HSE06 on r2SCAN geometries predicts that an O atom (bonded to 1 Ga and 3 Zn; 3.79 Å from the defect) at interstitial H (charge -1; as a hydroxyl; nearest metals In at 2.5 Å, Ga at 2.5 Å, Ga at 2.6 Å, Zn at 2.6 Å and In at 3.1 Å) in low-density amorphous structure of InGaZnO4 at 5.53 grams per cubic centimetre (remark: such values missed their lab check; a learned potential made the glass; metals trap two of the electrons, and in HSE06 such forms are almost never as stable as charge +1; includes a lasting rearrangement of the glass) has a quadrupole coupling C_Q of ¹⁷O of 1.77 MHz. HSE06 on r2SCAN geometries predicts that an O atom (bonded to 1 In and 3 Zn; 2.62 Å from the defect) at an O vacancy (charge +2; the missing O was bonded to 2 In and 2 Zn; nearest metals In at 2.1 Å, Zn at 2.6 Å, Zn at 2.6 Å, In at 2.7 Å and Zn at 3.2 Å) in amorphous In-Zn-O with In:Zn = 1:3 (remark: such values missed their lab check; a learned potential made the glass; includes a lasting rearrangement of the glass) has a quadrupole coupling C_Q of ¹⁷O of 2.64 MHz. HSE06 on r2SCAN geometries predicts that an O atom (bonded to 2 In, 1 Ga and 1 Zn; 2.93 Å from the defect) at an O vacancy (charge 0; the missing O was bonded to 1 In, 1 Ga and 2 Zn; nearest metals In at 1.4 Å, Zn at 1.8 Å, Zn at 2.6 Å, Ga at 3.0 Å and Ga at 3.6 Å) in amorphous mixed oxide of indium, gallium and zinc in the atomic proportions 3:1:2 (remark: such values missed their lab check; a learned potential made the glass) has a quadrupole coupling C_Q of ¹⁷O of 3.42 MHz. HSE06 on r2SCAN geometries gives an O atom (bonded to 1 In, 1 Ga and 1 Zn; 2.87 Å from the defect) at interstitial H (charge -1; as H on metal; nearest metals Zn at 1.6 Å, In at 2.1 Å, Ga at 2.4 Å, Ga at 3.1 Å and Ga at 3.2 Å) in amorphous mixed oxide of indium, gallium and zinc in the atomic proportions 1:3:2 (remark: such values missed their lab check; a learned potential made the glass; usually not the lowest form at this charge; includes a lasting rearrangement of the glass) a quadrupole coupling C_Q of ¹⁷O of 5.31 MHz. LAK on r2SCAN geometries gives an O atom (bonded to 2 In and 1 Zn; 3.66 Å from the defect) at interstitial H (charge -1; as a hydroxyl; nearest metals Ga at 2.4 Å, In at 2.6 Å, In at 2.7 Å, In at 2.8 Å and In at 3.2 Å) in amorphous mixed oxide of indium, gallium and zinc in the atomic proportions 4:1:1 (remark: such values missed their lab check; a learned potential made the glass; metals trap two of the electrons, and in HSE06 such forms are almost never as stable as charge +1; includes a lasting rearrangement of the glass) a quadrupole coupling C_Q of ¹⁷O of 3.53 MHz. r2SCAN with semicore states predicts that an O atom (bonded to 2 In and 2 Zn at 1.95 to 2.17 Å) in amorphous mixed oxide of indium, gallium and zinc in the atomic proportions 2:1:1 (defect-free, melt-quenched sample 6) (remark: such values missed their lab check; a learned potential made the glass) has a quadrupole coupling C_Q of ¹⁷O of -2.08 MHz.